First-principles data

According to r²SCAN, ZnSiO3 in Ibam (-0.75% uniaxial strain along [100]) has a harmonic mean of the directional hole effective masses of 1.715 m_0, an E_strained − E_unstrained of 0.109 meV/atom and a uniaxial stress σ (positive in tension) of -0.319 GPa.

According to GGA-PBE, IrRu in R-3m has an average DOS within approximately ±0.2 eV of the Fermi level of 0.940 states/eV per atom and an average Fermi velocity of 6.754 10⁵ m/s.